First-principles data

gaseous nBuOH, name: 1-butanol by binary-encounter-Bethe (BEB) theory on G0W0 levels//ωB97X-D3(BJ) (remark: not checked against measurements) => total electron-impact ionization cross section at 100 eV 13.4 Å², total electron-impact ionization cross section at 200 eV 10.8 Å², total electron-impact ionization cross section at 500 eV 6.36 Å², total electron-impact ionization cross section at 1000 eV 3.86 Å²
4H-silicon carbide, (Be_Si + Cl_C) complex, C on h and Si on k, m = 0 μB at charge +1, m = 1 μB at charge 0, q = +1 in a metastable configuration by DFT (r2SCAN) (remark: depends on the cell's size; such energies were too low in their lab check) => vertical emission energy if radiative (electron capture at charge +1) 0.09 eV, vertical photoionization energy (electron release from charge 0) 1.23 eV, vertical emission energy if radiative (hole capture at charge 0) 1.38 eV, vertical photoionization energy (hole release from charge +1) 2.52 eV
tantalum carbide (space group Fm-3m), cleavage on the (111) plane, complementary C- and Ta-terminated surfaces, initial interplanar distance 1.29 Å at the cleavage plane by DFT (r2SCAN) (remark: not checked against measurements; may depend on the slab's thickness; r2SCAN probably overstates the clean faces' magnetism) => relaxed work of separation (both faces together, in the 1×1 cell) 8.57 J/m²
non-crystalline In–Ga–Zn oxide with [In]:[Ga]:[Zn] = 5:1:6, O atom (bonded to 4 In at 2.13 to 2.38 Å), melt-quench model no. 6, without defects by LAK on r²SCAN geometries (remark: such values missed their lab check; a learned potential made the glass) => quadrupole coupling C_Q of ¹⁷O -2.22 MHz
gold (space group Fm-3m), Al diffusing by the vacancy mechanism, Au-site substitutional–vacancy pair, vacancy also on the Au site by DFT (r2SCAN) => Bader charge of Al (in the lowest state) 1.84 e, magnetic moment of Al (in the lowest state) 0 μB, relaxation volume (in the lowest state) -9.8 Å³, shortest Al-Au distance (in the lowest state) 2.83 Å
copper(I) oxide (space group Pn-3m), H_i center, charge +1, Cs symmetry, local vibrational mode: the 2nd highest of 6 found about its light atoms, a bend or wag of H across its bond to O by DFT (r2SCAN) (remark: the structure may be metastable in r2SCAN) => isotope shift of the harmonic wavenumber (¹⁸O in place of ¹⁶O at an O 0.98 Å from the defect's H) -3.0 cm-1
cubic yttria, Zn_Y center, charge 0, spin 1/2, on the Y site with 6 O at a mean 2.28 Å, about C1 symmetry, nucleus: Y with 6 O at 2.22 to 2.33 Å, 2.33 Å from the atom with the most spin by hybrid DFT (HSE06) (remark: a lower, rearranged state exists; the isotropic part lacks core polarization) => principal ⁸⁹Y hyperfine value (smallest in size) 5.88 MHz, principal ⁸⁹Y hyperfine value (middle in size) 6.16 MHz, principal ⁸⁹Y hyperfine value (largest in size) 6.38 MHz
amorphous Ga-Zn oxide (Ga:Zn = 1:5), Zn atom (bonded to 4 O; 3.33 Å from the defect) at an O vacancy (charge +2; the missing O was bonded to 2 Ga and 1 Zn; nearest metals Ga at 1.9 Å, Zn at 2.2 Å, Zn at 3.3 Å, Zn at 3.5 Å and Zn at 3.5 Å) by DFT (r2SCAN) (remark: not checked against measurements; a learned potential made the glass; includes a lasting rearrangement of the glass; without the cell's charged background, about 0.2 eV higher per unit of positive charge; with the core hole its sign may differ) => initial-state Zn 1s binding-energy shift (relative to its element's mean in the defect-free film) -0.19 eV, initial-state Zn 1s binding-energy shift (relative to the same atom without the defect) -0.02 eV
ALD surface step Ru(CH2CHCHCH2)(CO)3* + O* → Ru(CO)3* + CH2CHCHCH2O* on Ru(0001) with 10.1 nm⁻² of preadsorbed O, surface cell area 1.59 nm² by harmonic transition-state theory on RPBE//rev-vdW-DF2 (remark: a ligand is bound by another atom than usual; the barrier may be too low, as DFT didn't follow the whole path; a lower path may have been missed; only an estimate, as no saddle converged; may be too fast, as any rise to the separated fragments isn't counted) => log10 of the forward rate constant in s⁻¹ (200 °C, per site at unit coverages) -2.1, log10 of the forward rate constant in s⁻¹ (300 °C, per site at unit coverages) 1.0, log10 of the forward rate constant in s⁻¹ (400 °C, per site at unit coverages) 3.2
Y-doped β-Ga2O3 (C2/m, 8.33% of Ga sites substituted, 3.2×10²¹ cm⁻³), ordered neutral dopants, site CN = 6 (O neighbors), undoped-host lattice (r2SCAN), w/o SOC by TASK on r²SCAN geometries (remark: not checked against measurements) => shift of the valence band edge on doping (aligned at the host's cores) -0.056 eV, spectral weight kept by the valence band edge 87 %, share of the valence band edge on Y 0.7 %, shift of the conduction band edge on doping (aligned at the host's cores) 0.264 eV, spectral weight kept by the conduction band edge 87 %, share of the conduction band edge on Y 1.7 %
In2O3 in the amorphous phase, O atom (neighbours In at 2.15 Å (which has 5 O), In at 2.16 Å (6 O), In at 2.16 Å (6 O), In at 2.33 Å (6 O); 2.38 Å from the defect) at interstitial H (charge -1; as H on metal; nearest metals In at 1.7 Å, In at 2.2 Å, In at 2.6 Å, In at 2.8 Å and In at 2.9 Å) by LAK on r²SCAN geometries (remark: such values missed their lab check; a learned potential made the glass; usually not the lowest form at this charge) => quadrupole coupling C_Q of ¹⁷O 2.32 MHz, field-gradient asymmetry η 0.71
rutile TiO2 (space group P42/mnm), Ni on Ti's site, net spin 0 μB at charge 0 and 1 μB at charge -1 by DFT (r2SCAN) (remark: the same atoms are lower as another defect; the spin is unsure; a lower electronic state was found; depends on the cell's size; such values missed their lab check) => relaxation energy (charge 0, from the geometry of charge -1) 0.81 eV, Huang Rhys factor (charge 0, from the geometry of charge -1) 20, effective phonon energy (charge 0, along the 0/-1 configuration coordinate) 32 meV, relaxation energy (charge -1, from the geometry of charge 0) 0.85 eV, Huang Rhys factor (charge -1, from the geometry of charge 0) 20, effective phonon energy (charge -1, along the 0/-1 configuration coordinate) 34 meV
surface reaction RhH(PF3)4_ads → Rh(PF3)4_ads + H_ads on Rh(111) with 5.7 × 10¹⁴ cm⁻² of preadsorbed NH, surface cell area 1.57 nm² by rev-vdW-DF2 (remark: this method missed its lab check on clean surfaces' barriers; an adsorbed state may be short-lived) => activation barrier from the adsorbed reactant 0.08 eV
non-crystalline In–Ga–Zn oxide with [In]:[Ga]:[Zn] = 2:1:1, O atom (neighbours Zn at 1.96 Å (which has 4 O), In at 2.12 Å (6 O), In at 2.22 Å (6 O), In at 2.32 Å (5 O); 2.15 Å from the defect) at an O vacancy (charge 0; the missing O was bonded to 3 In and 1 Zn; nearest metals In at 1.8 Å, Zn at 2.1 Å, In at 2.3 Å, In at 2.3 Å and Ga at 3.3 Å) by r²SCAN with a full core hole (remark: such values missed their lab check; a learned potential made the glass) => shift of the onset of the O K-edge absorption (relative to the same atom without the defect) -0.26 eV, shift of the centroid of the O K-edge absorption (relative to the same atom without the defect) 0.06 eV
hydroxylated MgO(111) with 13.1 bridging OH groups per nm², gain peak (mostly the antisymmetric deformation of CH3 bonded to N) in the infrared difference spectrum (after less before, reacting groups only, field normal to the surface, 20 cm-1 line width) of the step O-H* + Hf(NMe2)4 → O-Hf(NMe2)3* + HNMe2, cell area 0.9 nm² by r²SCAN+rVV10 (remark: not checked against measurements; the product may have lower forms) => infrared intensity gained (per cell, as that of one line of the same height) 6.5 km/mol
anatase TiO2 (I41/amd) doped with Ge on 6.25% of the Ti sites (1.8×10²¹ cm⁻³), without spin-orbit coupling, periodic arrangement of neutral dopant atoms, undoped bulk r2SCAN cell dimensions by HSE06 on r²SCAN geometries (remark: not checked against measurements) => band velocity relative to the undoped band's (corrected for the array's band folding, conduction band, at the level that one electron per dopant would reach) 0.98, spectral weight kept by the unfolded band (conduction band, at the level that one electron per dopant would reach) 90 %, share of the band on Ge (conduction band, at the level that one electron per dopant would reach) 0.0 %, share of the band on the replaced atom before doping (conduction band, at the level that one electron per dopant would reach) 6.0 %